Simulation summary

compound, space group, case, measured, functional, remark, result
tetragonal TiMn2Rh, "P4/mmm, No. 123", -, -, r²SCAN, -, E_form -0.4 eV per atom
monoclinic NbVSe6, "Pm, No. 6", -, -, r2SCAN+rVV10, -, V/N 21 A^3/atom
orthorhombic RaRhCuH6, "Pbcm, No. 57", -, -, r²SCAN, -, V/N 12 A^3/atom
trigonal Ni2Au, "P-3, No. 147", -, -, r²SCAN, the magnetic order is undecided, maximum atomic magnetic moment μ_max 0.89 μ_B; μ_0M_s 0.44 T; Fermi-level spin polarization magnitude 54 %; energy change from FM to the most stable non-FM ordering 0.0 meV per magnetic atom
rhombohedral RbScO2, "R-3m, No. 166", -, -, r2SCAN+rVV10, -, total magnetic moment per atom 0.0 μB per atom
tetragonal Bi2Mn2O3Se2, "I4/mmm, No. 139", -, -, r²SCAN, -, K0 86 GPa
tetragonal SrRuO(O2)2, "P4/mcc, No. 124", -, -, r²SCAN, -, V/N 12 A^3/atom
monoclinic CuSO4, "C2/c, No. 15", -, -, a test of r2SCAN+U's magnetic order (no splitting calculated), not an altermagnet, HSE06-calculated average altermagnetic (AM) splitting of opposite-spin bands 0.000 eV
monoclinic ScAl4Bi4, "P2_1/c, No. 14", -, -, r2SCAN+rVV10, -, V/N 26 A^3/atom
orthorhombic BiGaO3, "Pmc2_1, No. 26", -, -, r²SCAN, -, calculated E_gap 3.0 eV
monoclinic Cu3SF, "P2_1, No. 4", -, -, r2SCAN+rVV10, -, mass per unit volume 5.94 g/cm^3; energy relative to competing phases 117 meV/atom; cohesion energy 3.84 eV per atom
triclinic La2TiWS6, "P1, No. 1", -, -, r2SCAN+rVV10, -, maximum atomic magnetic moment μ_max 0.63 μ_B; μ_0M_s 0.00 T; Fermi-level spin polarization magnitude 0.00 %
AgGaS2, R-3m, -, "AgGaS2 (I-42d): shear modulus 19 GPa, Young's modulus 52 GPa", GGA-PBEsol, -, modulus of elasticity in shear 25 GPa; Young's modulus 70 GPa
triclinic Ca2MoSe3, "P-1, No. 2", -, -, r2SCAN+rVV10, -, E_form -1.6 eV per atom
trigonal Sr3Ni2H9, "P-3m1, No. 164", (0001)-oriented surface, -, r²SCAN, -, vacuum work function 1.5 eV
ZnTiN2, R-3m, -, -, r²SCAN, -, modulus of elasticity in shear 85 GPa; Young's modulus 227 GPa
hexagonal Ba2NiThO6, "P6_3/mmc, No. 194", -, -, r²SCAN, -, mass per unit volume 7.19 g/cm^3; energy relative to competing phases 67 meV/atom; cohesion energy 5.90 eV per atom
AgBBr4, I-4, -, -, the RPA on the volume (on r2SCAN's orbitals), -, RPA atomic volume 28.10 A^3/atom
hexagonal FeIr, "P-6m2, No. 187", -, -, "r2SCAN with spin-orbit coupling, self-consistent", -, "magnetic anisotropy constant K (r²SCAN, self-consistent) 11.38 MJ/m³; self-consistent r2SCAN magnetic anisotropy energy per magnetic atom 1.881 meV"
cubic Be13Si3B6C2, "I-43m, No. 217", (1 1 1)-oriented surface, -, r²SCAN, may be polar, specific surface energy 1.5 J/m²
triclinic CaVC, "P1, No. 1", -, -, r²SCAN, the magnetic order is undecided, maximum atomic magnetic moment μ_max 0.06 μ_B; μ_0M_s 0.00 T; Fermi-level spin polarization magnitude 1 %
monoclinic Ca2RuO5, "P2_1/c, No. 14", -, -, r²SCAN, -, V/N 14 A^3/atom
trigonal Zn3NiTe5, "P3, No. 143", -, -, r2SCAN+rVV10, -, V/N 27 A^3/atom
monoclinic HfMo2O5, "C2/c, No. 15", -, -, r²SCAN, the magnetic order is undecided, maximum atomic magnetic moment μ_max 0.74 μ_B